crystal  space group  theory  remark  highest-frequency Γ mode without LO–TO splitting [1/cm]
Ta4TlLi4Cs7O16  P1, no. 1  r2SCANh  without LO-TO splitting  889
hafnium selenite  P-3, no. 147  r2SCAN+rVV10  without LO-TO splitting  943
Hf2ZrO6  I41/amd  r2SCAN0  without LO-TO splitting  671
RbInTe2  I4/mcm  r2SCAN+rVV10  without LO-TO splitting  188
V3CrCa4O12  P-1, no. 2  r2SCAN+U  without LO-TO splitting  772
Ba4Ca2Si6O12(CN2)3N2  P-1  PBE0  without LO-TO splitting  2118
Hf2PrF11  Ibam, no. 72  r2SCAN  without LO-TO splitting  663
Sr3Lu4O9  R32  r2SCAN0  without LO-TO splitting  697
AcN  P63mc  r2SCAN  without LO-TO splitting  389
Ti3TaFe2NiIrAs4  Pmm2  r2SCAN  without LO-TO splitting  376
Ruddlesden-Popper Ti2Ca3O7  -  r2SCAN  without LO-TO splitting  805
Sc3Gd5O12  P1, no. 1  r2SCAN  without LO-TO splitting  631
NbZrAcO6  P2/m, no. 10  PBE0  without LO-TO splitting  751
Cs2Hf3O8  C2/m, no. 12  HSE06  without LO-TO splitting  953
TaLiCs2O4  Pm-3n, no. 223  PBE0  without LO-TO splitting  875
NbSc2RbO6  R-3, no. 148  PBE0  without LO-TO splitting  707